Calculations on Ag6AsPO8 [R3] (-3% biaxial strain in the (10-10) plane) with DFT (PBEsol) (remark: doubtful: the cell isn't fully relaxed) yield a harmonic mean of the directional hole effective masses of 2.378 m0, a total energy per atom referenced to zero strain of 3.543 meV atom⁻¹ and an average of the two in-plane principal stresses (tension taken as positive) of -1.140 GPa. With DFT (PBEsol), we obtain for MgGa2SnO6 [R3] a harmonic mean of the directional hole effective masses of 1.634 m0 and a median ħω of optical transitions of 8.986 eV. Calculations on Ba3Pb2Nb4O15 [P3m1] with DFT (PBEsol) (remark: doubtful) yield a harmonic mean of the directional hole effective masses of 1.979 m0. Calculations on RuBi4Br2 [I4/m] (+3% biaxial strain in the (110) plane) with r2SCAN+D3(BJ) (remark: doubtful: the cells may differ in a second way, such as a distortion that only some of them made, so their differences needn't come from the stated change) yield a harmonic mean of the directional hole effective masses of 0.856 m0, a total energy per atom referenced to zero strain of 5.847 meV atom⁻¹ and an average of the two in-plane principal stresses (tension taken as positive) of 1.238 GPa. Calculations on InGa2Sc3N6 [Amm2] (-1% biaxial strain in the (001) plane) with DFT (PBEsol) yield a harmonic mean of the directional hole effective masses of 0.184 m0, a total energy per atom referenced to zero strain of 1.845 meV atom⁻¹ and an average of the two in-plane principal stresses (tension taken as positive) of -2.219 GPa. Calculations on NaLa2TaO6 [P21/c] (+1.5% shear strain between [010] and [001]) with r2SCAN meta-GGA (remark: doubtful) yield a harmonic mean of the directional hole effective masses of 3.035 m0. Calculations on YZrTaO6 [P-31c] with DFT (PBEsol) (remark: doubtful) yield a harmonic mean of the directional hole effective masses of 1.959 m0. Calculations on PbBeZn2S4 [P3m1] with DFT (PBEsol) (remark: doubtful: the gap is so narrow that the bands may be inverted) yield a harmonic mean of the directional hole effective masses of 0.530 m0. Calculations on C4H10N4Se2 [P-1] (at 4 GPa) with rVV10 (remark: doubtful) yield a harmonic mean of the directional hole effective masses of 1.459 m0. With r2SCAN meta-GGA, we obtain for HfTiNi2Si2 [R3m] a harmonic mean of the directional hole effective masses of 0.814 m0. With rVV10, we obtain for C16H4Cl4N4 [P-1] (+1% biaxial strain in the (010) plane) (remark: doubtful) a harmonic mean of the directional hole effective masses of 1.157 m0. Calculations on Ruddlesden–Popper K3Cd2F7 with r2SCAN meta-GGA (remark: doubtful) yield a harmonic mean of the directional hole effective masses of 1.315 m0. With DFT (PBEsol), we obtain for ordered In0.5Ga0.5N [P-3m1] (on the lattice of InAlN2) a harmonic mean of the directional hole effective masses of 0.603 m0. With mBEEF, we obtain for BeAsP [Pna21] a harmonic mean of the directional hole effective masses of 0.592 m0. Calculations on CaSnO3 [P4/mbm] with TASK yield a harmonic mean of the directional hole effective masses of 1.068 m0 and a median ħω of optical transitions of 10.95 eV. With mBJ, we obtain for In6WO12 [R-3] (+3.6% shear strain between [1-100] and [0001]) (remark: doubtful) a harmonic mean of the directional hole effective masses of 2.496 m0.